Computed values

When HCOOH(ads) → HCOO(ads) + H(ads) on Ir(111) at a CO precoverage of 3.9 nm⁻² (1.03 nm² cell) is calculated with harmonic transition-state theory on r2SCAN+rVV10//rev-vdW-DF2 (remark: the same calculation in rev-vdW-DF2 missed its lab check on clean surfaces' barriers; any barrier to entering the layer is left out), the log10 of the unblocked reaction probability per gas-surface encounter at 300 °C (no blocking by the layer) is -0.1.
We ran harmonic transition-state theory on rev-vdW-DF2 on Rh(CH₂CHCH₂)₃(ads) → Rh(CH₂CHCH₂)₂(CH₂CHCH)(ads) + H(ads) on Rh(211) at a NH precoverage of 7.9 nm⁻² (1.78 nm² cell) (remark: this method missed its lab check on clean surfaces' barriers; the layer rearranges into a higher form than its reference, and a lower one may exist; the barrier may be too low, as DFT didn't follow the whole path; may be too fast, as any rise to the separated fragments isn't counted) and found that its log10 of the unblocked reaction probability per gas-surface encounter at 300 °C (no blocking by the layer) is -0.4.
When the reaction Ru(dmbd)(CO)3* → Ru(CH3C(CH2)C(CH2)CH2)(CO)3* + H* on Ru(10-15) precovered with 5.9 NH per nm² (1.69 nm² cell, dmbd: 2,3-dimethylbutadiene) is calculated with harmonic transition-state theory on RPBE//rev-vdW-DF2 (remark: the barrier may be far too high, as the path may not begin at the reactant's lowest pose; the layer rearranges into a higher form than its reference, and a lower one may exist; the search may have missed a lower arrangement of the layer; may be too fast, as any rise to the separated fragments isn't counted; further bonds break past the saddle), the log10 of the unblocked reaction probability per gas-surface encounter at 300 °C (no blocking by the layer) is -9.3.
When the elementary step Si₂H₆* → SiH₃SiH₂* + H* on I-covered Mo(321) with 6.3 preadsorbed I atoms per nm² (1.11 nm² cell) is calculated with harmonic transition-state theory on RPBE//rev-vdW-DF2 (remark: the layer rearranges into a higher form than its reference, and a lower one may exist; the saddle is mainly another motion than the bond's breaking), the log10 of the unblocked reaction probability per gas-surface encounter at 300 °C (no blocking by the layer) is -5.6.
We ran harmonic transition-state theory on r2SCAN+rVV10//rev-vdW-DF2 on the dissociation of adsorbed AlH(CH₃)₂ into adsorbed AlH(CH₃) and CH₃ on the Al/Ir-terminated IrAl(110) surface bearing 9.8 F atoms per nm² (1.02 nm² cell) (remark: the same calculation in rev-vdW-DF2 missed its lab check on clean surfaces' barriers; the layer has a lower arrangement that the search missed; the saddle has no imaginary mode on a rigid slab; the surface itself rearranges; the layer rearranges into a higher form than its reference, and a lower one may exist; the search may have missed a lower arrangement of the layer; may include a further rebuilding of the surface) and found that its log10 of the unblocked reaction probability per gas-surface encounter at 300 °C (no blocking by the layer) is 0.0.
When the reaction Co(CH₂CHCH₂)(CO)₃* → Co(CH₂CHCH₂)(CO)₂* + CO* on Co/Si-terminated CoSi(100) precovered with 2.6 N(CH₃)₂ per nm² (1.56 nm² cell) is calculated with harmonic transition-state theory on optB88-vdW//rev-vdW-DF2 (remark: the same calculation in rev-vdW-DF2 missed its lab check on clean surfaces' barriers; may be too fast, as any rise to the separated fragments isn't counted), the log10 of the unblocked reaction probability per gas-surface encounter at 300 °C (no blocking by the layer) is 0.0.
We ran harmonic transition-state theory on optB88-vdW//rev-vdW-DF2 on the reaction Co(iPr-amd)2* → Co(iPr-amd)* + iPr-amd* on Si-terminated CoSi2(111) precovered with 6.1 H per nm² (1.49 nm² cell, iPr-amd: N,N'-diisopropylacetamidinate) (remark: the same calculation in rev-vdW-DF2 missed its lab check on clean surfaces' barriers; the barrier may be far too high, as the path may not begin at the reactant's lowest pose; a lower path may have been missed; any barrier to entering the layer is left out; may be too fast, as any rise to the separated fragments isn't counted) and found that its log10 of the unblocked reaction probability per gas-surface encounter at 300 °C (no blocking by the layer) is 0.0.
We ran harmonic transition-state theory on rev-vdW-DF2 on the reaction Ru(Me-amd)2(CO)2* → Ru(Me-amd)2(CO)* + CO* on Al-terminated RuAl(100) precovered with 22.3 Ru per nm² (1.61 nm² cell, Me-amd: N,N'-dimethylacetamidinate) (remark: this method missed its lab check on clean surfaces' barriers; the program warned about an electronic state; the search may have missed a lower arrangement of the layer; may be too fast, as any rise to the separated fragments isn't counted) and found that its log10 of the reaction probability per incident gas molecule at 300 °C is 0.0.
When SiH₂I₂* scission to SiHI₂* + H* on Si-terminated RhSi (011) (MnP structure type, axis convention b < a < c) precovered by 10.1 F nm⁻² (1.58 nm² cell) is calculated with harmonic transition-state theory on rev-vdW-DF2 (remark: this method missed its lab check on clean surfaces' barriers; the layer has a lower arrangement that the search missed; the barrier may be too high, as the path starts above the reactants' lowest state; the surface itself rearranges; counts from the reactant's rearranged layer; the top may be too high, as its layer is in a higher form than the reactant's; may include a further rebuilding of the surface), the log10 of the unblocked reaction probability per gas-surface encounter at 300 °C (no blocking by the layer) is -12.7.
When SiHCl₃* → SiCl₃* + H* on Ni/Si-terminated NiSi(111) with 1.7 preadsorbed CH₂CHCH₂ per nm² (1.16 nm² cell) is calculated with harmonic transition-state theory on rev-vdW-DF2 (remark: this method missed its lab check on clean surfaces' barriers; any barrier to entering the layer is left out; may be too fast, as any rise to the separated fragments isn't counted), the log10 of the unblocked reaction probability per gas-surface encounter at 300 °C (no blocking by the layer) is -1.9.
We ran harmonic transition-state theory on r2SCAN+rVV10//rev-vdW-DF2 on SiH₃CH₃(ads) → SiH₂CH₃(ads) + H(ads) on Si-terminated NiSi₂(111), CO-precovered at 7.8 nm⁻² (1.15 nm² cell) (remark: the same calculation in rev-vdW-DF2 missed its lab check on clean surfaces' barriers; the layer has a lower arrangement that the search missed; the surface itself rearranges; the layer is metastable) and found that its log10 of the unblocked reaction probability per gas-surface encounter at 300 °C (no blocking by the layer) is -4.8.
We ran harmonic transition-state theory on optB88-vdW//rev-vdW-DF2 on SiH₂I₂(ads) → SiHI₂(ads) + H(ads) on Si-terminated NbSi₂(101̄2), N(CH₃)₂-precovered at 3.9 nm⁻² (1.53 nm² cell) (remark: the same calculation in rev-vdW-DF2 missed its lab check on clean surfaces' barriers; the surface itself rearranges; the layer rearranges into a higher form than its reference, and a lower one may exist; any barrier to entering the layer is left out; only an estimate, as no saddle converged) and found that its log10 of the unblocked reaction probability per gas-surface encounter at 300 °C (no blocking by the layer) is -6.3.
When AlI₃* dissociation into AlI₂* and I* on Al-terminated Al₃Ti(110) with 10.0 preadsorbed Cl atoms per nm² (1.4 nm² cell) is calculated with harmonic transition-state theory on RPBE//rev-vdW-DF2 (remark: the layer has a lower arrangement that the search missed; the surface itself rearranges; may include a further rebuilding of the surface; may be too fast, as any rise to the separated fragments isn't counted), the log10 of the unblocked reaction probability per gas-surface encounter at 300 °C (no blocking by the layer) is -19.4.
We ran harmonic transition-state theory on RPBE//rev-vdW-DF2 on the reaction Sc(MeCp)3* → Sc(cyclo[C(CH2)CHCHCHCH])(MeCp)2* + H* on Al/Sc-terminated Al3Sc(111) precovered with 2.5 CH3CH(CH2)CH3 per nm² (2.03 nm² cell) (remark: the surface itself rearranges; the layer rearranges into a higher form than its reference, and a lower one may exist; any barrier to entering the layer is left out; may be too fast, as any rise to the separated fragments isn't counted) and found that its log10 of the unblocked reaction probability per gas-surface encounter at 300 °C (no blocking by the layer) is -27.7.
When the reaction SiH3CH3* → CH3* + SiH3* on Si-terminated PtSi(011) (axes b < a < c) precovered with 6.3 Cl per nm² (1.58 nm² cell) is calculated with harmonic transition-state theory on RPBE//rev-vdW-DF2 (remark: only an estimate, as no saddle converged), the log10 of the unblocked reaction probability per gas-surface encounter at 300 °C (no blocking by the layer) is -33.0.
We ran harmonic transition-state theory on RPBE//rev-vdW-DF2 on the reaction Al(CH₃CH(CH₂)CH₃)3* → Al(CH₃CH(CH₂)CH₃)2* + CH₃CH(CH₂)CH₃* on Al/Ni-terminated NiAl(110) precovered with 6.1 Cl per nm² (1.64 nm² cell) (remark: the saddle has no imaginary mode on a rigid slab; the layer rearranges into a higher form than its reference, and a lower one may exist; the search may have missed a lower arrangement of the layer; the saddle is mainly another motion than the bond's breaking; may be too fast, as any rise to the separated fragments isn't counted) and found that its log10 of the unblocked reaction probability per gas-surface encounter at 300 °C (no blocking by the layer) is -23.6.
When the reaction Cu(hfac)(cod)* → Cu(CF3C(O)CC(CF3)O)(cod)* + H* on Al-terminated θ-CuAl2(001) precovered with 21.9 Cu per nm² (1.83 nm² cell, cod: 1,5-cyclooctadiene, hfac: hexafluoroacetylacetonate) is calculated with harmonic transition-state theory on r2SCAN+rVV10//rev-vdW-DF2 (remark: the same calculation in rev-vdW-DF2 missed its lab check on clean surfaces' barriers; the barrier may be far too high, as the path may not begin at the reactant's lowest pose; counts from the reactant's rearranged layer; the top may be too high, as its layer is in a higher form than the reactant's; the layer is metastable; may be too fast, as any rise to the separated fragments isn't counted), the log10 of the reaction probability per incident gas molecule at 300 °C is 0.0.
We ran harmonic transition-state theory on RPBE//rev-vdW-DF2 on SiCl₄(ads) → SiCl₃(ads) + Cl(ads) over O-precovered (12.3 per nm²) Ru/Si-terminated RuSi(110) of the CsCl type (0.97 nm² cell) (remark: the layer has a lower arrangement that the search missed; the surface itself rearranges; counts from the reactant's rearranged layer; the search may have missed a lower arrangement of the layer; may include a further rebuilding of the surface; only an estimate, as no saddle converged; may be too fast, as any rise to the separated fragments isn't counted; DFT didn't follow the whole path) and found that its log10 of the unblocked reaction probability per gas-surface encounter at 300 °C (no blocking by the layer) is -26.6.
When the reaction HCl* → Cl* + H* on Si-terminated IrSi(011) (axes b < a < c) precovered with 8.9 Cl per nm² (1.57 nm² cell) is calculated with harmonic transition-state theory on r2SCAN+rVV10//rev-vdW-DF2 (remark: the same calculation in rev-vdW-DF2 missed its lab check on clean surfaces' barriers; any barrier to entering the layer is left out), the log10 of the unblocked reaction probability per gas-surface encounter at 300 °C (no blocking by the layer) is -1.1.
When the surface step Si₃H₈* → SiH₃SiHSiH₃* + H* on the Ni termination of δ-Ni₂Si(100) (cell axes b < a < c) covered beforehand with 2.9 PF₃ per nm² (1.05 nm² cell) is calculated with harmonic transition-state theory on r2SCAN+rVV10//rev-vdW-DF2 (remark: the same calculation in rev-vdW-DF2 missed its lab check on clean surfaces' barriers; the layer rearranges into a higher form than its reference, and a lower one may exist), the log10 of the unblocked reaction probability per gas-surface encounter at 300 °C (no blocking by the layer) is 0.0.
When WOCl₄(ads) → WCl₄(ads) + O(ads) on WSi₂(112) (tetragonal, Si termination, Cl precoverage 6.4 nm⁻²) (1.24 nm² cell) is calculated with harmonic transition-state theory on RPBE//rev-vdW-DF2 (remark: the layer has a lower arrangement that the search missed; the saddle has no imaginary mode on a rigid slab; the surface itself rearranges; the layer rearranges into a higher form than its reference, and a lower one may exist; may include a further rebuilding of the surface; DFT didn't follow the whole path; the saddle is mainly another motion than the bond's breaking; may be too fast, as any rise to the separated fragments isn't counted), the log10 of the unblocked reaction probability per gas-surface encounter at 300 °C (no blocking by the layer) is -36.2.
We ran harmonic transition-state theory on r2SCAN+rVV10//rev-vdW-DF2 on the reaction SiH3CH3* → CH3* + SiH3* on Si-terminated tetragonal MoSi2(112) precovered with 16.9 F per nm² (1.24 nm² cell) (remark: the same calculation in rev-vdW-DF2 missed its lab check on clean surfaces' barriers; the layer has a lower arrangement that the search missed; the surface itself rearranges; the layer rearranges into a higher form than its reference, and a lower one may exist; may include a further rebuilding of the surface) and found that its log10 of the unblocked reaction probability per gas-surface encounter at 300 °C (no blocking by the layer) is -33.7.